We ran DFT (r2SCAN) on a C interstitial defect in PtAl₂ in Fm3̄m (another low site, C takes a site of Pt and pushes that atom out, C next to 6 Al, host Pt displaced off the lattice sites, 0.60 Å from the nearest ideal Pt site) and found that its ħω_min of the three C normal modes (frozen host) is 39 meV, its second-lowest of the three local vibrational mode energies of C (host atoms fixed) is 48 meV and its highest vibrational mode energy ħω of C (host atoms fixed) is 54 meV. We ran DFT (r2SCAN) on C migration by the interstitial mechanism in Ru2Al3 in I4/mmm (at the highest saddle for diffusion along [001], C next to 2 Ru and 2 Al) and found that its ħω of C (softer of two modes perpendicular to the path, fixed host) is 76 meV and its vibrational quantum of C for the higher of two modes orthogonal to the reaction coordinate (rigid host) is 109 meV.